DFT results

Calculations on Pb2Bi2Te5 [P-3m1] with r2SCAN+rVV10, from the Fermi surface yield a mean intraband plasma frequency of 0.93 eV. Calculations on Mg2GeO4 [Fd-3m] (temperature: 300, mass of: Ge, mass: 28.1) with Boltzmann equation in r2SCAN, with Ge's mass set to 28.1 yield an average lattice thermal conductivity at room temperature (BTE, r2SCAN) with the atomic mass of one element changed of 42.43 W/(m·K), a phonon thermal conductivity κph in the highest-κ direction at room temperature, from the Boltzmann equation with r2SCAN and a modified mass for one element of 42.43 W/(m·K), a r2SCAN BTE phonon thermal conductivity κph in the direction of poorest heat conduction at room temperature, with one element assigned a different mass of 42.43 W/(m·K), a κL,max/κL,min at room temperature (r²SCAN, BTE, mass of one element modified) of 1.00, a mean phonon thermal conductivity of the isotopically pure crystal at room temperature from the Boltzmann transport equation in r2SCAN, with the mass of one element altered of 44.40 W/(m·K) and a mean relative phonon linewidth at room temperature (BTE, r2SCAN, one element's mass changed) of 0.71 %. With Ziman's formula (on r2SCAN's electron-phonon coupling, with PBEsol's spin-orbit correction), we obtain for orthorhombic Sc₄GeTe₃ [#65] a (1/ρ)(dρ/dT) of the phonon-limited resistivity at room temperature in r2SCAN with any SOC correction of 0.364 % per K. Calculations on γ-lithium beryllium silicate with r²SCAN yield a net magnetization of 0.00 μ_B/atom. With r2SCAN+rVV10, we obtain for Cu2S [P43212] a crystallographic density Dx of 6.14 g/cc, an energy relative to competing phases of 26 meV per atom and a cohesive energy per atom of 3.98 eV/atom. Measurements on it find a density of 5.93 g/cm³ (tetragonal, quenched high-pressure form, specific gravity). Measurements on Cu2S (phase not stated) find a cohesive energy of 3.55 eV per atom (heats of formation). With anisotropic Eliashberg theory in r2SCAN, we obtain for trigonal YAl₂Si₂ [#164] an anisotropic Migdal–Eliashberg critical temperature Tc (r²SCAN, SOC-corrected where applicable) of 0.0 K. Calculations on GdFeO3-type lanthanum titanium trioxide with r2SCAN+U yield a calculated direct gap Eg^dir of 1.15 eV. In the lab, LaTiO3 (Pnma) shows a band gap of 0.2 eV (orthorhombic perovskite, Pbnm). Calculations on monoclinic CaSc₂Te₄ [#12] with r2SCAN+rVV10 yield a crystallographic density Dx of 4.87 g/cc, an energy relative to competing phases of 10 meV per atom and a cohesive energy per atom of 4.52 eV/atom. Calculations on tetragonal Ba₄Mg [#139] with r2SCAN+rVV10 yield a maximum local moment m_max of 0.22 μ_B, a net magnetization of 0.00 T, an absolute spin polarisation at the Fermi level of 0.00 % and an energetic preference for ferromagnetism over the lowest-lying alternative ordering of -8 meV per magnetic atom. With r²SCAN, we obtain for BaSi2O5 [Pnma] a bulk modulus B0 of 58 GPa. With r²SCAN, we obtain for monoclinic Sc₂Zr₂O₇ [#12] an ion-clamped dielectric constant (r²SCAN) of 3.86. With r²SCAN, we obtain for orthorhombic BaCu₂Ge [#59] a net magnetization of 0.00 μ_B/atom.